First-principles data

A surface Cu atom (bonded to 9 Cu, and to Hf of the adsorbate; 0.1 Å above the adsorbate-free surface's top heavy atom) beside intact adsorbed Hf(NEtMe)4 on clean Cu(111) (adsorbate coverage of 0.67 per nm²) was studied in PBEsol ΔSCF on r2SCAN+rVV10 geometries (remark: its lab check passed, but had no case like this), where its Cu 2p3/2 BE (vs. E$_F$, one-point calibration to experiment) equals 932.61 eV and its Cu 2p3/2 CLS relative to the substrate component equals -0.20 eV.